Within r2SCAN and r2SCAN+rVV10, RbLuSe2 (space group R-3m) is found to have a static dielectric constant of 10.9.